compound, symmetry, method, formation energy [eV/atom]
Sc5Hf4N6, #166, r2SCAN meta-GGA, -1.73
MgHfSe3, #70, r2SCAN+rVV10, -1.48
Zn15Ti16RuO48, R3, HSEsol, -2.59
Al3GeP2, #119, DFT (PBEsol), -0.29
CuScTi2N4, #164, r2SCAN meta-GGA, -1.49
Pd6Au3In, #166, r2SCAN meta-GGA, -0.24
Na2ThIn2Pb3, #44, r2SCAN+rVV10, -0.28
Ca3MgSnTe5, #186, r2SCAN+rVV10, -1.39